Computed values

GaBN2 (space group Amm2) / hybrid DFT (HSE06) (remark: doubtful: it includes the strain energy of another functional's geometry) / energy of mixing from BN and GaN in the P-6m2 structure 195.2 meV/atom
GaB₂N₃ (space group Amm2, no. 38) / rev-vdW-DF2 (remark: doubtful: the cell and its end members may not have kept one structure) / energy of mixing from BN and GaN in the P-6m2 structure 93.21 meV/atom
Ga2BN3 (space group Amm2) / hybrid DFT (HSE06) (remark: doubtful: it includes the strain energy of another functional's geometry) / energy of mixing from BN and GaN in the P-6m2 structure 77.48 meV/atom
Ga₅BN₆ (space group P6̄2m, no. 189) / r²SCAN+rVV10 (remark: doubtful: the cell and its end members may not have kept one structure) / energy of mixing from BN and GaN in the P-6m2 structure 124.4 meV/atom